First-principles data

formula, symmetry, system, method, remark, result
4H-SiC, P63mc, "C on Si's site next to Mg on Si's site, on the hexagonal site of Si and the quasi-cubic site of Si, net spin 3 μB at charge +1 and 2 μB at charge 0", HSE, the spin is unsure; such values missed their lab check, "relaxation energy (charge +1, from the geometry of charge 0) 0.31 eV; Huang Rhys factor (charge +1, from the geometry of charge 0) 5.1; effective phonon energy (charge +1, along the +1/0 configuration coordinate) 51 meV; relaxation energy (charge 0, from the geometry of charge +1) 0.34 eV; Huang Rhys factor (charge 0, from the geometry of charge +1) 5.0; effective phonon energy (charge 0, along the +1/0 configuration coordinate) 58 meV"
F on O's site in amorphous In-Ga-Zn oxide (In:Ga:Zn = 2:1:2), -, "Fermi level at the conduction band minimum, against ½F2 and ½O2", HSE06 (relaxed in HSE06), a learned potential made the glass; not checked against measurements; some sites trap no further electrons, standard deviation over sites of the formation energy (charge +1) 0.37 eV